Compound & Space group & Functional & Result \\
\hline
SrCaFe2O4 & I4/mmm & r²SCAN & volumetric mass density 4.874 g/cc; mean distance to the closest neighbouring atom 2.117 Å; unit-cell parameter a 5.549 Å; unit cell dimension c 6.713 Å; average distance from the Fe site to its 4 nearest neighbors 1.962 Å \\
AgCuSeO₄ & #82 & r²SCAN & volume 14.2 A^3/atom \\